DFT results

Within HSE06 (partly with r²SCAN force constants) + T-matrix and Boltzmann transport, P(Ga) in ZnInGaO4 (IGZO) (R3m, No. 160) (ordered host, 1×10²⁰ defects per cm³ in charge state +2, at 300 K, within the RTA, excluding free-carrier scattering) (remark: the same calculation in r2SCAN missed its lab check on dopants that give free carriers; the defect's scattering is probably a little low; the real, disordered material conducts heat much less well) is found to have a phonon mean free path Λ corresponding to a normalized cumulative thermal conductivity of 50% of 190 nm.